- Sc2O3 (amorphous), reaction Sc-O + H2O → Sc-OH + H-O of one molecule with one Sc-O bond, at one 2.04 Å bond picked as typical, with the attacked Sc bonded to 5 O, and the leaving O to 4 Sc at angles of 88°, 89° and 134° to the bond, in the product: r2SCAN+rVV10 (remark: a learned potential made the glass; other bonds change too; the molecule falls apart with no barrier; the attacked bond doesn't fully break) QTAIM charge of the attacked Sc center 2.04 e, net Bader charge on the departing O -1.42 e, net atomic charge of the molecule's O from Bader analysis -1.34 e, transferred-H Bader charge 0.62 e